DFT results

KC8 [Fddd] by DFT-r2SCAN → real permittivity ε′ at 633 nm -1.7, ε<sub>2</sub> at 633 nm 0.49
hexagonal LuCuAl [P-62m] by DFT-r2SCAN → number of electrons in occupied 3p states per Al atom 2.5, occupied Al 3p band center relative to the Fermi level -2.77 eV